| crystal | system | theory | remark | lower end of the Pt–Pt bond-length range [Å] | d_max(Pt–Pt) [Å] | Pt(surface)-N(adsorbate) bond distance [Å] | Pt(surface)-Si(adsorbate) bond distance [Å] |
|---|---|---|---|---|---|---|---|
| bare Pt(111) | surface Pt atom (bonded to 9 Pt, and to N and 3 Si of the adsorbate; 0.1 Å below the adsorbate-free surface's top heavy atom) beside reacted trisilylamine (split into H3NSi3 (on Pt) and 6 × H (on Pt)), coverage 0.94 per nm² | r2SCAN+rVV10 | other products may be lower | 2.70 | 2.83 | 2.37 | 2.70 |